DFT results

InGaZnO4 in the amorphous phase, Zn atom (bonded to 3 O and 1 H; to 4 O without the defect; 1.69 Å from the defect) at an O vacancy holding two H (charge 0; as two H on metals; the missing O was bonded to 3 In and 1 Ga; nearest metals Ga at 1.7 Å, In at 2.1 Å, In at 2.3 Å, In at 2.6 Å and Zn at 3.4 Å) / r2SCAN (remark: not checked against measurements; a learned potential made the glass; with the core hole its sign may differ) / initial-state Zn 1s binding energy relative to the average for zinc in the defect-free film: 0.58 eV / change in the atom's initial-state Zn 1s binding energy on introducing the defect: -0.16 eV